Simulation summary

DFT (r2SCAN) predicts that O₄PuRb₂ in I4/mmm, No. 139 has a NN Pu–O separation of 1.88 Å and a NN Rb–O separation of 2.93 Å. DFT (r2SCAN) predicts that CuIrLa₂O₆ in C2/m, No. 12 has a hole mass 6° off the c-axis of 4.4 m_e, a hole effective mass along b of 4.5 m_e and a hole effective mass at 6° from the normal to the bc plane of 21 m_e. r²SCAN+U gives natrochalcite-type H₃NaNi₂O₁₀S₂ an abs(CQ) for Ni of 31.1 MHz, a maximum nickel nuclear quadrupole resonance (NQR) frequency of 16.1 MHz, an electric field gradient Vzz at S of -2.42 ×10²¹ V/m², an electric field gradient asymmetry η at the sulfur nucleus of 0.94, an abs(CQ) for S of 4.06 MHz and a maximum sulfur nuclear quadrupole resonance (NQR) frequency of 2.31 MHz. hybrid DFT (HSE06) gives Ba₃Cu₂Mg₂P₄ in P3̄m1, No. 164 a calculated VBM–CBM gap of 0.73 eV. r²SCAN+U gives Ca₂CrO₆Sc in P2₁/c, No. 14 an electric field gradient Vzz at Ca of -2.26 ×10²¹ V/m², an electric field gradient asymmetry η at the calcium nucleus of 0.23, an abs(CQ) for Ca of 2.23 MHz, a maximum calcium nuclear quadrupole resonance (NQR) frequency of 0.476 MHz, an electric field gradient Vzz at Sc of 2.77 ×10²¹ V/m² and an electric field gradient asymmetry η at the scandium nucleus of 0.32. DFT (r2SCAN) gives SrYSi3 in Cmcm an average Bader charge of Sr of 1.29 e, an average Bader charge of Y of 1.53 e and an average Bader charge of Si of -0.94 e. r²SCAN+U gives MnGeO3 in Pmma an electric field gradient Vzz at Mn of -6.81 ×10²¹ V/m², an electric field gradient asymmetry η at the manganese nucleus of 0.99, an abs(CQ) for Mn of 54.3 MHz, a maximum manganese nuclear quadrupole resonance (NQR) frequency of 14.4 MHz, an electric field gradient Vzz at Ge of -3.86 ×10²¹ V/m² and an electric field gradient asymmetry η at the germanium nucleus of 0.54. r²SCAN+rVV10 gives AsBaRbSe₄ in P2₁/m, No. 11 a NN As–Se separation of 2.30 Å, a NN Ba–Se separation of 3.25 Å and a NN Rb–Se separation of 3.50 Å. r²SCAN+U+rVV10 gives CrF₆Y in C2/m, No. 12 a site-averaged Cr spin moment (incl. induced contributions) of 3 μ_B. DFT (r2SCAN) gives B₄GdRu₄ in I4₁/acd, No. 142 a shear modulus G of 116 GPa, a Young's modulus of 301 GPa, a ν of 0.30, a crystal density of 9.60 g cm⁻³, an incompressibility K of 255 GPa and a universal anisotropy index A^U of 0.08. r²SCAN+SOC predicts that Fe₂Ir in Cmcm, No. 63 has a magnetocrystalline anisotropy K of 2.38 MJ/m³, a magnetic anisotropy energy (MAE) of 0.29 meV per magnetic atom, an anisotropy field of 2.9 T, a dimensionless magnetic hardness (κ) of 0.83, a theoretical (BH)_max of 867 kJ/m³ and a spin magnetization μ₀M of 2.09 T. DFT (r2SCAN) predicts that Ba₂In₇Sn in P4̄m2, No. 115 has an enthalpy of formation of -0.49 eV/atom.